When germanium (Ge) [Fd-3m, cubic] (under uniaxial strain perpendicular to (111), in-plane lattice parameters fixed) is calculated with r2SCAN, the separation of the neighboring germanium atoms pulled apart most under tensile loading to 0% strain is 2.460 angstrom, the separation of the neighboring germanium atoms pulled apart most under tensile loading to 1.2% strain is 2.481 angstrom, the separation of the neighboring germanium atoms pulled apart most under tensile loading to 3% strain is 2.513 angstrom, the separation of the neighboring germanium atoms pulled apart most under tensile loading to 6% strain is 2.572 angstrom, the separation of the neighboring germanium atoms pulled apart most under tensile loading to 9% strain is 2.636 angstrom and the separation of the neighboring germanium atoms pulled apart most under tensile loading to 12% strain is 2.708 angstrom.